DFT results

crystal; system; method; remark; result
gas-phase reaction Lu(NEtMe)3 → Lu(NEtMe)2 + NEtMe; -; r2SCAN-D4//PBE0-D3(BJ); not checked against measurements; reaction enthalpy for bond cleavage at 298 K 332.1 kJ mol⁻¹
the gas-phase reaction SnMe3(NHtBu) → SnMe3 + NHtBu; -; ωB97M(2)//PBE0-D3(BJ); not checked against measurements; reaction enthalpy for bond cleavage at 298 K 306.9 kJ mol⁻¹
the gas-phase reaction YCp2Cl → YCp2 + Cl; -; ωB97M-V//PBE0-D3(BJ); not checked against measurements; "reaction enthalpy for bond cleavage at 298 K 544.8 kJ mol⁻¹; reaction Gibbs free energy at 298 K and 1 bar 507 kJ mol⁻¹; reaction Gibbs free energy at 500 K and 1 bar 481 kJ mol⁻¹; reaction Gibbs free energy at 700 K and 1 bar 454 kJ mol⁻¹"
gas-phase reaction Rh(iPr-amd)(cod) → Rh(cod) + iPr-amd; cod: 1,5-cyclooctadiene, iPr-amd: N,N'-diisopropylacetamidinato; ωB97M(2)//PBE0-D3(BJ); not checked against measurements; reaction enthalpy for bond cleavage at 298 K 410.8 kJ mol⁻¹
gas-phase reaction GaH2(CF3) → GaH2 + CF3; -; ωB97M(2)//PBE0-D3(BJ); not checked against measurements; reaction enthalpy for bond cleavage at 298 K 312.8 kJ mol⁻¹
gas-phase reaction NbBr2 → NbBr + Br; -; PBE0-D3(BJ); not checked against measurements; "reaction enthalpy for bond cleavage at 298 K 417.6 kJ mol⁻¹; entropy of reaction at 298 K and 1 bar 117 J/(mol K)"
gas-phase reaction GaCl2(SMe) → GaCl2 + SMe; -; ωB97M-V//PBE0-D3(BJ); not checked against measurements; "reaction enthalpy for bond cleavage at 298 K 314.0 kJ mol⁻¹; reaction Gibbs free energy at 298 K and 1 bar 266 kJ mol⁻¹; reaction Gibbs free energy at 500 K and 1 bar 231 kJ mol⁻¹; reaction Gibbs free energy at 700 K and 1 bar 196 kJ mol⁻¹"
gas-phase reaction CrO2H2 → CrO2H + H; -; r2SCAN-D4//PBE0-D3(BJ); not checked against measurements; reaction enthalpy for bond cleavage at 298 K 231.6 kJ mol⁻¹